First-principles data

At the r²SCAN+rVV10 with HSE06 band edges level, a Pm_{Ag} center in AgZnInTe3 (silver zinc indium telluride) (space group No. 8) (optimal growth conditions for forming the defect) (remark: further charges may be stable) shows a formation energy in the +2 charge state with the Fermi level at the valence band maximum of 1.51 eV, a formation energy in the +1 charge state with the Fermi level at the valence band maximum of 2.44 eV and a formation energy in the 0 charge state with the Fermi level at the valence band maximum of 3.05 eV. At the r²SCAN with HSE06 band edges level, a Ni_{Al} center in Ca3Al2P4 (calcium aluminum phosphide) (space group No. 15) (optimal growth conditions for forming the defect) shows a formation energy in the +3 charge state with the Fermi level at the valence band maximum of 2.12 eV, a formation energy in the +2 charge state with the Fermi level at the valence band maximum of 1.61 eV, a formation energy in the +1 charge state with the Fermi level at the valence band maximum of 1.41 eV, a formation energy in the 0 charge state with the Fermi level at the valence band maximum of 1.67 eV, a formation energy in the -1 charge state with the Fermi level at the valence band maximum of 2.18 eV and a formation energy in the -2 charge state with the Fermi level at the valence band maximum of 3.40 eV. At the r²SCAN with HSE06 band edges level, a Cu_{Mg} center in Li2MgBr4 (lithium magnesium bromide) (space group No. 65) (optimal growth conditions for forming the defect) shows a formation energy in the +1 charge state with the Fermi level at the valence band maximum of 0.17 eV, a formation energy in the 0 charge state with the Fermi level at the valence band maximum of 1.15 eV, a formation energy in the -1 charge state with the Fermi level at the valence band maximum of 3.67 eV, a formation energy in the -2 charge state with the Fermi level at the valence band maximum of 9.87 eV and a formation energy in the -3 charge state with the Fermi level at the valence band maximum of 14.81 eV. At the r²SCAN+rVV10 with HSE06 band edges level, a v_{S} center in CsDyS4 (cesium dysprosium sulfide) (space group No. 125) (optimal growth conditions for forming the defect) shows a formation energy in the 0 charge state with the Fermi level at the valence band maximum of 1.23 eV, a formation energy in the -1 charge state with the Fermi level at the valence band maximum of 2.77 eV and a formation energy in the -2 charge state with the Fermi level at the valence band maximum of 4.35 eV. At the r²SCAN with HSE06 band edges level, an Ag_{Cu} center in chalcopyrite-type CuPN2 (chemical potential limit: equilibrium with host decomposition phases) shows a formation energy in the +1 charge state with the Fermi level at the valence band maximum of 0.91 eV and a formation energy in the 0 charge state with the Fermi level at the valence band maximum of 1.01 eV. At the r²SCAN+rVV10 with HSE06 band edges level, a Li_{Mg} center in MgAg2SiTe4 (space group No. 121) (optimal growth conditions for forming the defect) shows a formation energy in the 0 charge state with the Fermi level at the valence band maximum of 0.54 eV and a formation energy in the -1 charge state with the Fermi level at the valence band maximum of 0.62 eV. According to r²SCAN with HSE06 band edges, N on O's site in La2MgTiO6 (space group P21/c) (site 4e at 0.26 0.71 0.04, in the growth that favours it most) (remark: further charges may be stable) has a formation energy in the +3 charge state with the Fermi level at the valence band maximum of -1.97 eV, a formation energy in the +2 charge state with the Fermi level at the valence band maximum of -0.72 eV, a formation energy in the +1 charge state with the Fermi level at the valence band maximum of 0.84 eV, a formation energy in the 0 charge state with the Fermi level at the valence band maximum of 2.18 eV and a formation energy in the -1 charge state with the Fermi level at the valence band maximum of 3.98 eV. According to r²SCAN with HSE06 band edges, a Pr_{Na} center in sodium ditellurite (Na2Te2O5) (space group No. 15) (8f position, fractional coordinates 0.17, 0.01, 0.71, synthesis conditions most favouring the defect) (remark: further charges may be stable) has a formation energy in the +2 charge state with the Fermi level at the valence band maximum of -2.20 eV, a formation energy in the +1 charge state with the Fermi level at the valence band maximum of 0.54 eV and a formation energy in the 0 charge state with the Fermi level at the valence band maximum of 2.91 eV.